DFT results

| compound | symmetry | theory | result |
|---|---|---|---|
| LaHfNbO6 | P312 | GGA-PBE | ρ 6.41 g/cm³; E$_{compound}$ − E$_{competing}$ phases 53 meV per atom; cohesive energy of the solid 7.25 eV atom⁻¹ |
| Li$_9$BeGe$_2$ | P6/mmm | r²SCAN | ρ 2.05 g/cm³; E$_{compound}$ − E$_{competing}$ phases 72 meV per atom; cohesive energy of the solid 2.36 eV atom⁻¹; electronic DOS g(E$_F$) 0.19 per eV per atom |
| Fe4NiZnB4 | Pmm2 | r²SCAN | ρ 7.30 g/cm³; E$_{compound}$ − E$_{competing}$ phases 59 meV per atom; cohesive energy of the solid 5.16 eV atom⁻¹; electronic DOS g(E$_F$) 0.42 per eV per atom |
| GaI2Br | P21/c | r2SCAN+D4 | ρ 4.20 g/cm³; E$_{compound}$ − E$_{competing}$ phases 2 meV per atom |